Compound  Space group  System  Functional  Calculated bandgap [eV]
Li₂Zn₂AsP  #8  +2.4% [100] uniaxial strain  rev-vdW-DF2  0.85